Task: estimate the r²SCAN+rVV10 result for lone zirconium adatom on suspended monolayer 1H-MoS2 with one Mo vacancy and its entire first S coordination shell of six atoms also vacant (where it lands, in a periodic sheet of 74 atoms).
Answer: highest filled level relative to the vacuum (on the atom's side) -5.74 eV and lowest empty level relative to the vacuum (on the atom's side) -5.59 eV

Q: What does HSE06+rVV10 on r²SCAN+rVV10 geometries give for one Fe atom on free-standing monolayer 1H-MoS2 with one Mo vacancy (where it lands, in a periodic sheet of 80 atoms)?
A: The highest filled level relative to the vacuum (on the atom's side) is -5.92 eV and the lowest empty level relative to the vacuum (on the atom's side) is -5.07 eV.

Q: What does HSE06+rVV10 on r²SCAN+rVV10 geometries give for single hafnium adatom on suspended monolayer MoS2 (1H polytype) without defects (where it lands, in a periodic sheet of 81 atoms)?
A: The highest filled level relative to the vacuum (on the atom's side) is -4.63 eV and the lowest empty level relative to the vacuum (on the atom's side) is -3.91 eV.

Q: What does HSE06+rVV10 on r²SCAN+rVV10 geometries give for one Pb atom on a free-standing trigonal-prismatic (1H) WS2 monolayer lacking one S atom in the upper face and the S atom directly beneath it (where it lands, in a periodic sheet of 79 atoms)?
A: The highest filled level relative to the vacuum (on the atom's side) is -5.28 eV and the lowest empty level relative to the vacuum (on the atom's side) is -4.31 eV.

Task: estimate the r²SCAN+rVV10 result for one Cu atom on free-standing monolayer 1H-MoSe2 with two neighbouring empty Se columns (where it lands, in a periodic sheet of 77 atoms).
Answer: highest filled level relative to the vacuum (on the atom's side) -5.15 eV and lowest empty level relative to the vacuum (on the atom's side) -4.66 eV

Task: estimate the HSE06+rVV10 on r²SCAN+rVV10 geometries result for a single V adatom on free-standing monolayer h-BN with a six-atom ring vacancy (where it lands, in a periodic sheet of 66 atoms).
Answer: highest filled level relative to the vacuum (on the atom's side) -5.69 eV and lowest empty level relative to the vacuum (on the atom's side) -3.51 eV

Task: estimate the r²SCAN+rVV10 result for one Ca atom on free-standing pristine monolayer 1T-SnS2 (where it lands, in a periodic sheet of 48 atoms).
Answer: highest filled level relative to the vacuum (on the atom's side) -5.11 eV and lowest empty level relative to the vacuum (on the atom's side) -4.24 eV

Q: What does r²SCAN+rVV10 give for single Ru atom on freestanding pristine hexagonal bilayer SiO2 (where it lands, in a periodic sheet of 84 atoms)?
A: The highest filled level relative to the vacuum (on the atom's side) is -4.86 eV and the lowest empty level relative to the vacuum (on the atom's side) is -3.34 eV.

Task: estimate the r²SCAN+rVV10 result for single Cu atom on free-standing monolayer 1H-WSe2 with a V_WSe3 vacancy complex (one W and three neighbouring Se, cut from the upper face) (where it lands from above, in a periodic sheet of 77 atoms).
Answer: highest filled level relative to the vacuum (on the atom's side) -5.15 eV and lowest empty level relative to the vacuum (on the atom's side) -4.87 eV

Q: What does HSE06+rVV10 on r²SCAN+rVV10 geometries give for single Na atom on free-standing monolayer 1H-MoSe2 with a V_MoSe3 vacancy complex (one Mo and three neighbouring Se, cut from the upper face) (where it lands from above, in a periodic sheet of 77 atoms)?
A: The highest filled level relative to the vacuum (on the atom's side) is -5.17 eV and the lowest empty level relative to the vacuum (on the atom's side) is -4.16 eV.

Q: What does r²SCAN+rVV10 give for lone rhodium atom on a free-standing one-layer GaS membrane with one missing S atom in the top face (where it lands from above, in a periodic sheet of 63 atoms)?
A: The highest filled level relative to the vacuum (on the atom's side) is -6.15 eV and the lowest empty level relative to the vacuum (on the atom's side) is -5.60 eV.

Task: estimate the HSE06+rVV10 on r²SCAN+rVV10 geometries result for one Ni atom on a perfect InSe monolayer without a substrate (where it lands, in a periodic sheet of 64 atoms).
Answer: highest filled level relative to the vacuum (on the atom's side) -6.04 eV and lowest empty level relative to the vacuum (on the atom's side) -4.15 eV

Q: What does HSE06+rVV10 on r²SCAN+rVV10 geometries give for lone ruthenium adatom on suspended monolayer 1H-MoS2 with one oxygen dopant replacing an S atom of the upper face (where it lands from above, in a periodic sheet of 81 atoms)?
A: The highest filled level relative to the vacuum (on the atom's side) is -5.36 eV and the lowest empty level relative to the vacuum (on the atom's side) is -4.12 eV.

Task: estimate the HSE06+rVV10 on r²SCAN+rVV10 geometries result for lone titanium adatom on suspended monolayer 1H-MoTe2 with one oxygen dopant replacing an Te atom of the upper face (where it lands from above, in a periodic sheet of 63 atoms).
Answer: highest filled level relative to the vacuum (on the atom's side) -5.08 eV and lowest empty level relative to the vacuum (on the atom's side) -4.22 eV

Task: estimate the HSE06+rVV10 on r²SCAN+rVV10 geometries result for individual Na atom on a free-standing 1H-WSe2 membrane with a single-atom W vacancy (where it lands from above, in a periodic sheet of 80 atoms).
Answer: highest filled level relative to the vacuum (on the atom's side) -4.67 eV and lowest empty level relative to the vacuum (on the atom's side) -3.97 eV

Q: What does r²SCAN+rVV10 give for one Cu adatom on freestanding monolayer h-BN with a single V_B, in-plane lattice expanded by 4% biaxially (where it lands, in a periodic sheet of 71 atoms)?
A: The highest filled level relative to the vacuum (on the atom's side) is -6.02 eV and the lowest empty level relative to the vacuum (on the atom's side) is -4.77 eV.

Task: estimate the HSE06+rVV10 on r²SCAN+rVV10 geometries result for an isolated Mo adatom on free-standing 1H-phase monolayer MoS2 with one S vacancy in the top surface, strained biaxially by +6% (tensile) (where it lands from above, in a periodic sheet of 80 atoms).
Answer: highest filled level relative to the vacuum (on the atom's side) -5.91 eV and lowest empty level relative to the vacuum (on the atom's side) -5.29 eV

Task: estimate the r²SCAN+rVV10 result for one Ag atom on free-standing monolayer 1H-MoS2 with O in place of both S atoms of one column (where it lands, in a periodic sheet of 81 atoms).
Answer: highest filled level relative to the vacuum (on the atom's side) -4.51 eV and lowest empty level relative to the vacuum (on the atom's side) -4.32 eV

Task: estimate the r²SCAN+rVV10 result for single Sb atom on free-standing monolayer 1H-WSe2 with a V_WSe3 vacancy complex (one W and three neighbouring Se, cut from the upper face) (where it lands from above, in a periodic sheet of 77 atoms).
Answer: highest filled level relative to the vacuum (on the atom's side) -4.97 eV and lowest empty level relative to the vacuum (on the atom's side) -4.58 eV

Task: estimate the r²SCAN+rVV10 result for lone indium adatom on suspended monolayer 1H-MoS2 with one oxygen dopant replacing an S atom of the upper face (where it lands from above, in a periodic sheet of 81 atoms) (remark: the spin state depends on the k-mesh).
Answer: highest filled level relative to the vacuum (on the atom's side) -4.20 eV and lowest empty level relative to the vacuum (on the atom's side) -4.12 eV

Task: estimate the r²SCAN+rVV10 result for isolated Pd atom on free-standing monolayer 1H-MoS2 with one Nb-for-Mo substitution (where it lands, in a periodic sheet of 81 atoms).
Answer: highest filled level relative to the vacuum (on the atom's side) -5.78 eV and lowest empty level relative to the vacuum (on the atom's side) -5.51 eV

Q: What does r²SCAN+rVV10 give for one Rh atom on free-standing monolayer 1T-HfS2 with one S vacancy in the upper face (where it lands from above, in a periodic sheet of 47 atoms)?
A: The highest filled level relative to the vacuum (on the atom's side) is -6.59 eV and the lowest empty level relative to the vacuum (on the atom's side) is -6.04 eV.

Q: What does r²SCAN+rVV10 give for one Sb atom on suspended single-layer 1T-HfS2 with a closest-spaced pair of V_S, one per face (where it lands, in a periodic sheet of 46 atoms) (remark: the spin state depends on the k-mesh)?
A: The highest filled level relative to the vacuum (on the atom's side) is -5.19 eV and the lowest empty level relative to the vacuum (on the atom's side) is -5.04 eV.

Q: What does r²SCAN+rVV10 give for one Mg atom on free-standing pristine monolayer GaSe (where it lands, in a periodic sheet of 64 atoms)?
A: The highest filled level relative to the vacuum (on the atom's side) is -4.67 eV and the lowest empty level relative to the vacuum (on the atom's side) is -3.41 eV.

Q: What does HSE06+rVV10 on r²SCAN+rVV10 geometries give for one Nb atom on free-standing pristine monolayer 1H-WSe2 (where it lands, in a periodic sheet of 81 atoms)?
A: The highest filled level relative to the vacuum (on the atom's side) is -4.24 eV and the lowest empty level relative to the vacuum (on the atom's side) is -3.23 eV.

Task: estimate the HSE06+rVV10 on r²SCAN+rVV10 geometries result for Fe/h-BN (one Fe atom, pristine unsupported monolayer) (where it lands, in a periodic sheet of 72 atoms).
Answer: highest filled level relative to the vacuum (on the atom's side) -4.34 eV and lowest empty level relative to the vacuum (on the atom's side) -1.95 eV

Task: estimate the HSE06+rVV10 on r²SCAN+rVV10 geometries result for one Zn atom on free-standing monolayer h-BN with a single B vacancy (where it lands, in a periodic sheet of 71 atoms).
Answer: highest filled level relative to the vacuum (on the atom's side) -6.13 eV and lowest empty level relative to the vacuum (on the atom's side) -5.25 eV

Task: estimate the HSE06+rVV10 on r²SCAN+rVV10 geometries result for one Au atom on suspended single-layer 1T-HfSe2 with a closest-spaced pair of V_Se, one per face (where it lands, in a periodic sheet of 46 atoms) (remark: the spin state depends on the k-mesh).
Answer: highest filled level relative to the vacuum (on the atom's side) -4.90 eV and lowest empty level relative to the vacuum (on the atom's side) -4.63 eV

Q: What does r²SCAN+rVV10 give for one Ag adatom on freestanding monolayer h-BN with a single V_B, in-plane lattice expanded by 2% biaxially (where it lands, in a periodic sheet of 71 atoms)?
A: The highest filled level relative to the vacuum (on the atom's side) is -5.70 eV and the lowest empty level relative to the vacuum (on the atom's side) is -4.10 eV.

Q: What does HSE06+rVV10 on r²SCAN+rVV10 geometries give for isolated Ti atom on free-standing monolayer 1H-MoS2 with one Nb-for-Mo substitution (where it lands, in a periodic sheet of 81 atoms)?
A: The highest filled level relative to the vacuum (on the atom's side) is -4.52 eV and the lowest empty level relative to the vacuum (on the atom's side) is -3.66 eV.

Task: estimate the HSE06+rVV10 on r²SCAN+rVV10 geometries result for one Sr atom on a perfect GaS monolayer without a substrate (where it lands, in a periodic sheet of 64 atoms).
Answer: highest filled level relative to the vacuum (on the atom's side) -3.78 eV and lowest empty level relative to the vacuum (on the atom's side) -2.24 eV

Task: estimate the r²SCAN+rVV10 result for one Co atom on suspended single-layer 1T-ZrS2 with a closest-spaced pair of V_S, one per face (where it lands, in a periodic sheet of 46 atoms) (remark: the spin state depends on the k-mesh).
Answer: highest filled level relative to the vacuum (on the atom's side) -5.30 eV and lowest empty level relative to the vacuum (on the atom's side) -5.14 eV